First-principles data

When Ag_{Pt} in L12 Pt3In (1 out of 24) is calculated with r²SCAN+SOC, the density of electronic states g(E) within roughly 0.4 eV on either side of the Fermi level is 0.626 states/eV per atom.
We ran r²SCAN+rVV10+SOC on neutral V_{Ca} in Ca2MgGa3Al4 (space group P-4m2) (30 atoms per supercell) and found that its density of electronic states g(E) within roughly 0.4 eV on either side of the Fermi level is 0.243 states/eV per atom.
We ran r²SCAN+SOC on La6In2CO (space group Fm-3m) and found that its density of electronic states g(E) within roughly 0.4 eV on either side of the Fermi level is 0.511 states/eV per atom.
We ran PBEsol on Zr5NbB4C (space group C2/m) and found that its density of electronic states g(E) within roughly 0.4 eV on either side of the Fermi level is 0.442 states/eV per atom and its mixing energy relative to Zr5NbC5 and Zr5NbB5 in the C2/m structure is 1.421 meV per atom.
When neutral V_{Ag} in Au7Ag2 (space group P-31m) (27 atoms per supercell) is calculated with N12 (remark: doubtful), the density of electronic states g(E) within roughly 0.4 eV on either side of the Fermi level is 0.336 states/eV per atom.
We ran LDA on a neutral Ge-on-Al antisite (next to 11 Al and 1 Ge) in Al8Ge (space group I4/mmm) (27-atom cell) (remark: doubtful) and found that its density of electronic states g(E) within roughly 0.4 eV on either side of the Fermi level is 0.435 states/eV per atom.
When La2RuN3 (space group Immm) is calculated with r2SCAN, the density of electronic states g(E) within roughly 0.4 eV on either side of the Fermi level is 0.649 states/eV per atom.
We ran HSE12 on neutral Ni_{Bi} in Ni3In2Bi (space group P-6m2) (36 atoms per supercell) and found that its density of electronic states g(E) within roughly 0.4 eV on either side of the Fermi level is 0.351 states/eV per atom.
When neutral S_{Se} in Mo3ReS6Se2 (space group Pmm2) (24 atoms per supercell) is calculated with r²SCAN+D3(BJ) (remark: doubtful: the cells may differ in a second way, such as a distortion that only some of them made, so their differences needn't come from the stated change), the density of electronic states g(E) within roughly 0.4 eV on either side of the Fermi level is 0.173 states/eV per atom.
When neutral V_{Co} in ScCoP (space group Pnma) (24 atoms per supercell) is calculated with LDA, the density of electronic states g(E) within roughly 0.4 eV on either side of the Fermi level is 0.690 states/eV per atom, the degree of spin polarisation around EF is -4.03 %, the cell spin magnetic moment is 1.849 Bohr magnetons and the largest local spin magnetic moment μ_spin is 0.365 Bohr magnetons.
We ran r²SCAN+D3(BJ) on Sn_{In} in Bi2Te3-type In2Te3 (1 out of 14) and found that its density of electronic states g(E) within roughly 0.4 eV on either side of the Fermi level is 0.305 states/eV per atom.
We ran r2SCAN on neutral V_{Fe} in Ba3Fe2InO9 (space group P-3m1) (30 atoms per supercell) (remark: doubtful) and found that its density of electronic states g(E) within roughly 0.4 eV on either side of the Fermi level is 0.282 states/eV per atom, its degree of spin polarisation around EF is -34.66 % and its cell spin magnetic moment is 8.441 Bohr magnetons.
When CoPt4 (space group I4/mmm) is calculated with r2SCAN, the density of electronic states g(E) within roughly 0.4 eV on either side of the Fermi level is 1.077 states/eV per atom, the degree of spin polarisation around EF is -25.92 % and the largest local spin magnetic moment μ_spin is 2.236 Bohr magnetons.
We ran SOGGA11 on Ti3Pb (space group Cmcm) and found that its density of electronic states g(E) within roughly 0.4 eV on either side of the Fermi level is 1.269 states/eV per atom.
When a neutral N interstitial in Co2Pt5Ni5 (space group C2/m) (36-atom cell) is calculated with HSE06 (remark: doubtful: the cells may be in different spin or electronic states, so their differences needn't come from the stated change), the density of electronic states g(E) within roughly 0.4 eV on either side of the Fermi level is 0.322 states/eV per atom, the degree of spin polarisation around EF is -30.63 %, the cell spin magnetic moment is 33.03 Bohr magnetons and the largest local spin magnetic moment μ_spin is 2.317 Bohr magnetons.
We ran r²SCAN+rVV10 on Au substituting for Rh in Ti2Rh (space group I4/mmm) (1 in 9) and found that its density of electronic states g(E) within roughly 0.4 eV on either side of the Fermi level is 0.583 states/eV per atom.
We ran PBEsol on neutral Sn_{In} (site 1 of 2) in Ba5In2Sn (space group Fmmm) (32 atoms per supercell) and found that its density of electronic states g(E) within roughly 0.4 eV on either side of the Fermi level is 1.018 states/eV per atom.
We ran HSE12s on a neutral Al-on-Bi antisite in Hf3Zr3AlBi2 (space group P-62m) (27-atom cell) and found that its density of electronic states g(E) within roughly 0.4 eV on either side of the Fermi level is 0.455 states/eV per atom.
We ran r2SCAN on Pt2CuAl2 (space group P4/mbm) and found that its density of electronic states g(E) within roughly 0.4 eV on either side of the Fermi level is 0.228 states/eV per atom.
We ran r2SCAN on BaGaAl (space group P3m1) and found that its density of electronic states g(E) within roughly 0.4 eV on either side of the Fermi level is 0.578 states/eV per atom.
We ran r2SCAN on Ba2Pd3AgIn4 (space group C222) and found that its density of electronic states g(E) within roughly 0.4 eV on either side of the Fermi level is 0.556 states/eV per atom.
We ran HSE12s on a neutral Al interstitial in Ti2AlSn (space group P4/mmm) (32-atom cell) and found that its density of electronic states g(E) within roughly 0.4 eV on either side of the Fermi level is 0.489 states/eV per atom.
When Ge_{Ti} in L12 TiRh3 (1 out of 8) is calculated with r²SCAN+SOC, the density of electronic states g(E) within roughly 0.4 eV on either side of the Fermi level is 0.802 states/eV per atom.
We ran r²SCAN+rVV10 on Ga substituting for W (site 1 of 2) in W2MoVTe8 (space group Pmm2) (1 in 4) and found that its density of electronic states g(E) within roughly 0.4 eV on either side of the Fermi level is 0.252 states/eV per atom, its degree of spin polarisation around EF is -0.56 %, its cell spin magnetic moment is 2.62 Bohr magnetons and its largest local spin magnetic moment μ_spin is 1.564 Bohr magnetons.